- V2BrCl3 in C2/m: HSE06 calculated min. direct gap 4.22 eV
- bismuth nickel oxide Bi2NiO6 in Pnnm: HSE06 calculated min. direct gap 0.70 eV
- Fe3Te3O9(TeO3) in P21/c: HSE06 calculated min. direct gap 1.96 eV, calculated band gap with SOC 1.94 eV
- rubidium thallium vanadium selenide RbTl2VSe4 in I-42m: HSE06 calculated min. direct gap 2.26 eV, calculated band gap with SOC 2.22 eV, calculated spin-orbit-corrected direct band-gap energy 2.22 eV
- C8H26O4Pt2 in P-1: HSE06 calculated min. direct gap 4.77 eV, calculated band gap with SOC 4.70 eV, calculated spin-orbit-corrected direct band-gap energy 4.72 eV
- yttrium tin sulfide Y2SnS4 in Fd-3m: HSE06 calculated min. direct gap 2.04 eV, calculated band gap with SOC 1.94 eV, calculated spin-orbit-corrected direct band-gap energy 2.00 eV
- NaAg(BF4)2 in R-3: HSE06 calculated min. direct gap 6.14 eV, calculated band gap with SOC 6.00 eV, calculated spin-orbit-corrected direct band-gap energy 6.00 eV
- K3NS2O6·H2O in P-1: HSE06 calculated min. direct gap 6.61 eV, calculated band gap with SOC 6.55 eV